DFT results

Al diffusion along the Σ11 (113)[1-10] symmetric tilt grain boundary in fcc Cu by RPBE (remark: the same calculation in r2SCAN missed its lab check) => energy barrier for migration along [11̄0] of the pair formed by Al on a Cu site and a Cu vacancy 0.29 eV, energy barrier for migration along [332̄] of the pair formed by Al on a Cu site and a Cu vacancy 0.70 eV, Al interstitial(cy) migration barrier along [11̄0] 0.63 eV, Al interstitial(cy) migration barrier along [332̄] 0.72 eV
Al diffusion along the coincidence interface of Cu(111) with β-Si3N4(0001), coincidence-site match of 9:1 surface cells, θ = 0°, Si₃N₄ strain -0.3%, -0.3% by RPBE (remark: the same calculation in r2SCAN missed its lab check; an idealized interface) => energy barrier for migration along [1̄01] of the pair formed by Al on a Cu site and a Cu vacancy 1.27 eV, energy barrier for migration along [12̄1] of the pair formed by Al on a Cu site and a Cu vacancy 1.27 eV, Al interstitial(cy) migration barrier along [1̄01] 1.77 eV, Al interstitial(cy) migration barrier along [12̄1] 1.77 eV